First-principles data

bare monoclinic HfO2(-111), O atom (bonded to H and O, and to Hf of the surface; donating an H bond to O) of intact adsorbed H2O2, coverage 0.76 per nm² | HSE06 ΔSCF on r2SCAN+rVV10 geometries (remark: its lab check passed, but had no case like this; at best metastable, as a reacted form is lower; less sure, as electrons probably drifted into a level that the hole pulls down) | core-level O 1s binding energy (from the vacuum level of the adsorbate-free surface, calibrated to one measured line) 538.34 eV | core-level O 1s binding-energy shift (relative to the substrate's own line) 2.86 eV